Simulation summary

With DFT-LDA, we obtain for TiTaCo6 in P4/mmm a single-crystal elastic constant C33 of 396.7 GPa, a single-crystal elastic constant C44 of 189.4 GPa, a Poisson's ratio (Voigt–Reuss–Hill average) of 0.279, a longitudinal sound velocity vl (polycrystalline) of 6.508 km/s, a polycrystalline shear wave velocity of 3.601 km/s and an elastic-constant Debye temperature TD of 537.9 K.